compound  space group  system  observed  method  remark  result
InAlS3  Cmc2_1  -  -  PET-OMat-S+D3(BJ) (machine-learned potential)  -  formation energy -0.92 eV atom⁻¹
Cd2OSe  I-42d  (110) surface, 3.9 Å film  -  HISS  doubtful: it includes the strain energy of another functional's geometry  E_surf 0.35 J m⁻²
Rh4Co(110) surface  I4/m  film thickness 4.2 Å  -  r2SCAN+rVV10  -  calculated Eg 0.00 eV
dinickel boride (Ni2B)  Fm-3m  -  -  LDA  -  electronic density of states near the Fermi level (within about 0.4 eV) 0.399 states/eV per atom
Fe3O4  Amm2  -  Fe3O4 (Fd-3m): ordered moment = 3.82 μB (for Fe, A site, polarized neutron diffraction)  LDA+U  -  electronic density of states near the Fermi level (within about 0.4 eV) 0.234 states/eV per atom; largest on-site spin moment 3.918 μB
Ti4CuNiAl6  P-3m1  -  -  HSE06  -  magnetic moment 0.38 μ_B/atom
Mg3In  P6_3/mmc  -  -  r2SCAN  -  electronic density of states near the Fermi level (within about 0.4 eV) 0.386 states/eV per atom
Co4CuSe8  F-43m  -  -  OFR2  doubtful: it includes the strain energy of another functional's geometry  formation energy -0.38 eV atom⁻¹